Calculated properties

Ta<sub>2</sub>GaC [R3m, #160]
functional: AM05
density of electronic states g(E) within roughly 0.2 eV on either side of the Fermi level: 0.347 states/eV per atom
average Fermi velocity: 5.513 10⁵ m/s

ordered ZrIn<sub>0.5</sub>Al<sub>0.5</sub> [P4/mmm, #123]
functional: LDA
density of electronic states g(E) within roughly 0.2 eV on either side of the Fermi level: 0.699 states/eV per atom
average Fermi velocity: 4.155 10⁵ m/s

Sc<sub>2</sub>CoIn [P4/mmm, #123], -0.5% biaxial strain in the (100) plane
functional: GGA-PBEsol
density of electronic states g(E) within roughly 0.2 eV on either side of the Fermi level: 0.507 states/eV per atom
average Fermi velocity: 4.263 10⁵ m/s
spin polarization ratio near the Fermi energy: 5.85 %
maximum atom-resolved spin moment: 0.789 μ_B

Co<sub>3</sub>PdMn<sub>4</sub> [Im-3m, #229]
functional: r²SCAN
density of electronic states g(E) within roughly 0.2 eV on either side of the Fermi level: 0.729 states/eV per atom
spin polarization ratio near the Fermi energy: 68.86 %
maximum atom-resolved spin moment: 3.430 μ_B

TlSnSe<sub>3</sub> [P-31m, #162]
functional: r²SCAN+D3(BJ)
density of electronic states g(E) within roughly 0.2 eV on either side of the Fermi level: 0.080 states/eV per atom

A15 Ta<sub>3</sub>Sn
functional: r²SCAN+SOC
density of electronic states g(E) within roughly 0.2 eV on either side of the Fermi level: 1.151 states/eV per atom

NbRh2Al [P4/mmm]
functional: r²SCAN+rVV10+SOC
density of electronic states g(E) within roughly 0.2 eV on either side of the Fermi level: 0.506 states/eV per atom
average Fermi velocity: 6.033 10⁵ m/s

ScRhCuMg [F-43m, #216]
functional: optB88-vdW
density of electronic states g(E) within roughly 0.2 eV on either side of the Fermi level: 0.643 states/eV per atom
average Fermi velocity: 4.785 10⁵ m/s

HfCu<sub>6</sub>Ga [P4/mmm, #123], on the lattice of HfRh6Ga
functional: LAK
density of electronic states g(E) within roughly 0.2 eV on either side of the Fermi level: 0.553 states/eV per atom

Zr<sub>2</sub>TiSe<sub>4</sub>Te<sub>2</sub> [C2/m, #12]
functional: HSE06+D3(BJ)
density of electronic states g(E) within roughly 0.2 eV on either side of the Fermi level: 0.135 states/eV per atom

TiTa<sub>2</sub>SiC<sub>4</sub> [P3m1, #156]
functional: r²SCAN
density of electronic states g(E) within roughly 0.2 eV on either side of the Fermi level: 0.246 states/eV per atom

Lu2PdAg [P4/mmm], +1.5% uniaxial strain along [110]
functional: vdW-DF2
remark: doubtful
density of electronic states g(E) within roughly 0.2 eV on either side of the Fermi level: 0.630 states/eV per atom
average Fermi velocity: 6.047 10⁵ m/s